{"compound": "C-type Sc₂O₃", "system": "N–vacancy defect pair (N_O–V_Sc)", "method": "HSE06", "(0/3−) level relative to the valence band maximum [eV]": 3.18, "(0/3−) level's depth below the conduction band minimum [eV]": 2.52, "(3−/4−) level relative to the valence band maximum [eV]": 3.80, "(3−/4−) level's depth below the conduction band minimum [eV]": 1.90}
{"compound": "AlN", "space_group": "P4₂/mnm, No. 136", "system": "C replacing N (C_N)", "method": "HSE06", "(+/0) level relative to the valence band maximum [eV]": 0.69, "(+/0) level's depth below the conduction band minimum [eV]": 4.52, "(0/−) level relative to the valence band maximum [eV]": 1.84, "(0/−) level's depth below the conduction band minimum [eV]": 3.37}
{"compound": "CuAgS", "space_group": "Pnma, No. 62", "system": "Co replacing Cu (Co_Cu)", "method": "r²SCAN with HSE06 band edges", "(+/0) level relative to the valence band maximum [eV]": 0.42, "(+/0) level's depth below the conduction band minimum [eV]": 0.80}
{"compound": "InCdPS", "space_group": "R3m, No. 160", "system": "Cd vacancy (V_Cd)", "method": "r²SCAN+rVV10 with HSE06 band edges", "(−/2−) level relative to the valence band maximum [eV]": 0.98, "(−/2−) level's depth below the conduction band minimum [eV]": 0.60}
{"compound": "ordered Mg₀.₇₅Hg₀.₂₅S", "space_group": "P-43m, No. 215", "system": "Li replacing Hg (Li_Hg)", "method": "DD-RSH-CAM", "(+/−) level relative to the valence band maximum [eV]": 1.22, "(+/−) level's depth below the conduction band minimum [eV]": 2.59}
{"compound": "pucherite (VBiO₄)", "system": "interstitial O (Oᵢ)", "method": "HSE06", "(2+/+) level relative to the valence band maximum [eV]": 1.20, "(2+/+) level's depth below the conduction band minimum [eV]": 2.53, "(+/0) level relative to the valence band maximum [eV]": 1.42, "(+/0) level's depth below the conduction band minimum [eV]": 2.31, "(0/2−) level relative to the valence band maximum [eV]": 1.93, "(0/2−) level's depth below the conduction band minimum [eV]": 1.80}
{"compound": "O1-NiO₂", "system": "F replacing O (F_O)", "method": "HSE06", "(+/0) level relative to the valence band maximum [eV]": 1.08, "(+/0) level's depth below the conduction band minimum [eV]": 1.40, "(0/−) level relative to the valence band maximum [eV]": 1.30, "(0/−) level's depth below the conduction band minimum [eV]": 1.18}
{"compound": "orthorhombic ZrCaO₃", "space_group": "Pnma, No. 62", "system": "interstitial H atom (Hᵢ)", "method": "DD-RSH-CAM", "(+/−) level relative to the valence band maximum [eV]": 5.28, "(+/−) level's depth below the conduction band minimum [eV]": 1.74}